Simulation summary

Substitutional Be on the B site in BN (boron nitride) [F-43m] was studied in HSE06, where its distance from the Be atom to its nearest neighbour, N (charge 0) equals 1.63 Å, its displacement of the Be atom from the lattice site (charge 0) equals 0.03 Å, its distance from the Be atom to its nearest neighbour, N (charge -1) equals 1.65 Å and its displacement of the Be atom from the lattice site (charge -1) equals 0.00 Å.

Be on Si's site in α-Si3N4 [P31c] (on the 6c site with 4 N neighbours at a mean 1.73 Å) was studied in DD-RSH-CAM, where its distance from the Be atom to its nearest neighbour, N (charge 0) equals 1.68 Å, its displacement of the Be atom from the lattice site (charge 0) equals 0.08 Å, its distance from the Be atom to its nearest neighbour, N (charge -1) equals 1.70 Å, its displacement of the Be atom from the lattice site (charge -1) equals 0.09 Å, its distance from the Be atom to its nearest neighbour, N (charge -2) equals 1.73 Å and its displacement of the Be atom from the lattice site (charge -2) equals 0.01 Å.

Substitutional Be on the Al site in wurtzite aluminium nitride [P63mc] was studied in HSE06, where its distance from the Be atom to its nearest neighbour, N (charge 0) equals 1.71 Å and its displacement of the Be atom from the lattice site (charge 0) equals 0.42 Å.